Simulation summary

[GGA-PBEsol] In4GaN5 (space group Imm2): elastic Debye temperature θ_D = 403.9 K
[GGA-PBEsol] Ca2ZrO4 (space group Pbam): elastic Debye temperature θ_D = 575.4 K